r²SCAN gives a Ga atom (bonded to 4 O; 2.93 Å from the defect) at interstitial H (charge -1; as a hydroxyl; nearest metals Zn at 2.3 Å, In at 2.6 Å, Zn at 2.9 Å, In at 2.9 Å and Ga at 2.9 Å) in a-InGaZnO₄ (low density, 5.53 g/cc) (remark: not checked against measurements; a learned potential made the glass; metals trap two of the electrons, and in HSE06 such forms are almost never as stable as charge +1; without the cell's charged background, about 0.2 eV higher per unit of positive charge; with the core hole its sign may differ) an initial-state Ga 1s core-level shift (CLS) from the mean Ga binding energy in the defect-free film of 0.18 eV and an initial-state chemical shift of the Ga 1s XPS binding energy from the same atom's defect-free value of -0.07 eV.